Computed values

At the r2SCAN meta-GGA level, oxygen at the coincidence-lattice interface between Ru(0001) and the Si-terminated (111) face of cubic 3C-SiC (A = 0.76 nm² per solute, coincidence lattice of 4:3 surface meshes, azimuthal rotation 30°, SiC strained by 1.4% and 1.4%) (remark: not checked against measurements; an idealized interface, with no sites tried inside the SiC) shows a free-surface segregation energy from an interstitial site in bulk Ru (negative if bound) (solute on the Ru fracture surface) of -4.30 eV. At the optB88-vdW//rev-vdW-DF2 level, CH3C(C)O* → CH3CC* + O* on the Al-terminated RuAl(100) surface (remark: the same calculation in rev-vdW-DF2 missed its lab check) shows an activation barrier from the adsorbed reactant of 1.32 eV. At the optB88-vdW//rev-vdW-DF2 level, Ru(tmm)(CO)2 adsorbed on Ru(0001) precovered with 9.8 O per nm² (1.02 nm² cell, tmm: trimethylenemethane) (remark: the same calculation in rev-vdW-DF2 missed its lab check on clean surfaces) shows a formation energy (against Ru(s), CH4(g), H2O(g) and H2(g)) of 6.64 eV and a change in adsorption energy from the clean surface (positive if weaker) of 1.42 eV. According to ωB97M-V//ωB97X-D3(BJ), the gas-phase ion-pair formation e⁻ + Hf(NMe2)3(OH) → Hf(NMe2)2(OH)⁺ + NMe2⁻ + e⁻ (remark: not checked against measurements) has a thermochemical threshold energy at 0 K of 9.20 eV. According to unimolecular rate theory on ωB97M(2)//PBE0-D3(BJ), gaseous cyclo[C(CH3)(SiH3)CHCHCHCH] (10 Pa in 100 Pa of N2) (remark: the same calculation in ωB97M-V missed its lab check on main-group rates; faster routes may be missing) has a log10 of an upper bound on the total one-step unimolecular decomposition rate in s⁻¹ (100 °C) of -20.3, a log10 of an upper bound on the total one-step unimolecular decomposition rate in s⁻¹ (200 °C) of -12.0, a log10 of an upper bound on the total one-step unimolecular decomposition rate in s⁻¹ (300 °C) of -6.6, a log10 of an upper bound on the total one-step unimolecular decomposition rate in s⁻¹ (400 °C) of -2.8 and a temperature at which an upper bound on the total one-step unimolecular decomposition rate reaches 0.01 s⁻¹ of 425 °C. According to r²SCAN on r²SCAN+rVV10 geometries, an N atom (in C4H12N2Sn, which has no bond to the surface; bonded to 2 C and Sn; one of 2 alike) of reacted Sn(NMe2)4 (split into C4H12N2Sn (with no bond to the surface), C2H6N (on Si) and C3H9N (with CH3 from the slab, with no bond to the surface)) on α-cristobalite SiO2(101) surface with 2.4 OSi(CH3)3 and 2.4 OH groups per nm² (at a coverage of 0.61/nm²) (remark: one of several forms of this termination; other products may be lower) has a Bader charge of N (ground state) of -1.31 e, a Bader charge of N (with the core hole, counting its charge) of -1.20 e, an adsorbate's gain of Bader electrons with the core hole (which overstates the charge transfer) of 0.12 and a range of the initial-state N 1s shifts over the like atoms (highest less lowest) of 0.08 eV. At the a collision-limit estimate on CCSD(T)//PBE0-D3(BJ) level, the gas-phase reaction V(CF3)Cl3 → VCl3 + CF3 (remark: not checked against measurements; the program warned about an electronic state) shows a log10 of an upper bound on the high-pressure rate constant in s⁻¹ (200 °C) of -0.8, a log10 of an upper bound on the high-pressure rate constant in s⁻¹ (300 °C) of 2.7 and a log10 of an upper bound on the high-pressure rate constant in s⁻¹ (400 °C) of 5.1. At the rev-vdW-DF2 level, the reaction CpH* → (Cp)* + H* on Al-terminated θ-CuAl2(001) (remark: not checked against measurements) shows a reaction energy (each species adsorbed separately) of 0.42 eV.